r²SCAN+rVV10 predicts that Pa-3 PdAs2(110) on Pn-3m Ag2O(110) (remark: this method failed a lab check: work of separation) has an interface separation energy of 1.43 J/m².
r²SCAN+rVV10 gives PtSe2 (0001) [P-3m1] deposited on Ca3AsN (110) [Pnma] (remark: this method failed a lab check: work of separation) an interface separation energy of 0.823 J/m².
r²SCAN+rVV10 gives TaVO5 (100) [Pnma] deposited on MgAl2Se4 (0001) [R-3m] an interface separation energy of 0.0833 J/m², a minimum atom–atom distance between film and substrate of 2.03 Å and an interfacial dipole of 0.896 eV.
r²SCAN+rVV10 gives RbYS2 (10-11) [R-3m] deposited on SnO2 (100) [P42/mnm] an interface separation energy of 0.638 J/m², a minimum atom–atom distance between film and substrate of 2.33 Å and an interfacial dipole of -2.22 eV.
r²SCAN+rVV10 predicts that AlInAs2 (100) [P-4m2] [zincblende (110)] deposited on HfO2 (110) [Fm-3m] has an interface separation energy of 1.27 J/m², a minimum atom–atom distance between film and substrate of 1.71 Å and an interfacial dipole of 2.53 eV.
r²SCAN+rVV10 predicts that ZnP2 (001) [P43212] deposited on BaNiF6 (10-10) [R-3m] has an interface separation energy of 0.731 J/m², a minimum atom–atom distance between film and substrate of 1.82 Å and an interfacial dipole of -2.40 eV.
r²SCAN+rVV10 predicts that NbIr3 (110) [Pm-3m] deposited on ZrGe2 (010) [Cmcm], lattice match 2 has an interface separation energy of 5.13 J/m², a minimum atom–atom distance between film and substrate of 2.50 Å and a contact potential difference of 0.879 eV.
r²SCAN+rVV10 predicts that Mg2Ge (110) [Fm-3m] deposited on CuGaS2 (110) [I-42d], lattice match 2 has an interface separation energy of 0.864 J/m², a minimum atom–atom distance between film and substrate of 2.39 Å and an interfacial dipole of -1.03 eV.
r²SCAN+rVV10 gives Cr2AlC (0001) [P63/mmc] deposited on AgScSe2 (10-10) [P-3m1] (remark: this method failed a lab check: work of separation) an interface separation energy of 2.47 J/m².
r²SCAN+rVV10 gives CsPbF3 (110) [Pm-3m] deposited on Ag2GeO3 (001) [P212121] an interface separation energy of 0.871 J/m², a minimum atom–atom distance between film and substrate of 2.16 Å and an interfacial dipole of -1.51 eV.
r²SCAN+rVV10 predicts that P6/mmm NbB2(10-11) on Fm-3m Cu(100), fit 3 has an interface separation energy of 2.93 J/m², a minimum atom–atom distance between film and substrate of 2.01 Å and a contact potential difference of -0.186 eV.
r²SCAN+rVV10 gives P42/mnm TaO2(100) on I4/mmm Ba2HfS4(001) (remark: this method failed a lab check: work of separation) an interface separation energy of 0.863 J/m².